Computed values

- rhombohedral BeZn4Se2Te3 (R3m): rMS-RPBEl hole mass (harmonic mean over directions) 0.288 m_e
- VMn2Ge (P4/mmm), +1.2% biaxial strain in the (100) plane: OFR2 (remark: doubtful) density of states within about 0.2 eV of the Fermi level 0.523 states/eV per atom, mean Fermi velocity 2.565 10⁵ m/s, spin polarisation near the Fermi level -91.71 %, largest spin moment on one atom 0.862 μB, energy relative to the unstrained cell 4.016 meV/atom, mean in-plane stress, positive in tension 4.964 GPa
- trigonal PdAuBi2 (P-3m1), under an applied pressure of 2 GPa: HSE06 hybrid DFT density of states within about 0.2 eV of the Fermi level 0.297 states/eV per atom, mean Fermi velocity 9.813 10⁵ m/s
- orthorhombic LaZn4Ga2 (Cmmm), under an applied pressure of 20 GPa: r²SCAN+SOC density of states within about 0.2 eV of the Fermi level 0.245 states/eV per atom
- Cd5Zn2Se3Te4 (R3m), +2.25% shear strain between [1-100] and [11-20]: DFT (PBEsol) energy relative to the unstrained cell 0.915 meV/atom, shear stress 0.433 GPa
- RuCo4Al5 (Cmmm): MACE-MPA-0 (machine-learned potential) energy of formation -0.62 eV/atom
- orthorhombic RbKNb2O6 (Amm2): DFT (PBEsol) volume 13.1 Å³/atom
- TaRh (Pm-3m): PET-OMat-S (machine-learned potential) (remark: without LO-TO splitting) top optical phonon 86 cm-1